Calculated properties

Task: estimate the optB86b-vdW result for Pt5CdAs (P4/mmm, No. 123) (cell parameters taken from CdPt5P).
Answer: DOS within ~0.2 eV of EF 0.455 states/eV per atom

Task: estimate the DFT (PBEsol) result for Co5Ta (Cmmm, No. 65) (remark: without LO-TO splitting).
Answer: highest-frequency Γ mode without LO–TO splitting 284 cm-1

Q: What does r2SCAN meta-GGA give for zincblende BeS (biaxial ε∥ = -1.5%, (110) plane)?
A: The mean atomic volume is 14 Å^3/atom.

Task: estimate the r2SCAN meta-GGA result for CsAlH4 (F-43m).
Answer: calculated lowest direct band-gap energy E_dir 5.024 eV

Task: estimate the MS1 result for Bi2CaBaO4I2 (Amm2, No. 38) (remark: doubtful: it includes the strain energy of another functional's geometry).
Answer: formation energy referenced to the Cmcm phases of CaBiO2I and BaBiO2I 10.63 meV per atom

Q: What does r2SCAN meta-GGA give for CdZn3Te4 (Amm2, No. 38)?
A: The average electronic part of the relative permittivity is 7.271 and the isotropically averaged refractive index n(λ → ∞) is 2.696.

Task: estimate the HSE06 hybrid DFT result for AlAg2F5 (Immm, No. 71).
Answer: calculated band gap 3.5 eV

Q: What does DFT (PBEsol) give for Ru3Hf5 (P4/mmm, No. 123) (remark: without LO-TO splitting)?
A: The highest-frequency Γ mode without LO–TO splitting is 206 cm-1.

Task: estimate the HSE06 hybrid DFT result for SnPb3Te4 (R-3m, No. 166).
Answer: calculated lowest direct band-gap energy E_dir 0.937 eV

Task: estimate the PBEsol+DMFT result for kotulskite (PdTe) (P6_3/mmc, No. 194).
Answer: long-time d-shell moment in the paramagnet (maximum over sites) 0.031 μB, largest unscreened (instantaneous) d-shell local moment 0.747 μB and quasiparticle mass renormalization 1.032

Q: What does HSE06 hybrid DFT give for SnSiO4 (I-4, No. 82) (biaxial ε∥ = +1.5%, (001) plane)?
A: The calculated band gap is 5.2 eV.

Task: estimate the r2SCAN meta-GGA result for Ag4TiSc5In2 (I4/mmm, No. 139).
Answer: DOS within ~0.4 eV of EF 0.719 states/eV per atom, spin polarisation near the Fermi level 11.73 %, highest phonon frequency at q = 0 for the cell used in the calculation 231.9 cm-1 and maximum site-projected spin moment 1.500 μB